r²SCAN gives a (110)-oriented surface of intermetallic W4Mo3 (I4/mmm, no. 139) (4.4 Å thick film) (remark: doubtful) a density of states within about 0.2 eV of the Fermi level of 0.829 states/eV per atom. PBE+D3(BJ) gives a two-dimensional crystal of m-GaTe (N = 2 layers) an ionization energy of 4.91 eV. When GaTe (C2/m) is measured, the ionisation energy is 4.95 eV. GGA-PBE predicts that the (100) surface of SrPd2As2 (P4/nmm) (9.0 Å film) has a surface energy of 0.70 J/m2. GGA-PBEsol predicts that hafnium tantalum carbide (Hf2TaC3) (I4/mmm, no. 139) has a density of states within about 0.2 eV of the Fermi level of 0.220 states/eV per atom.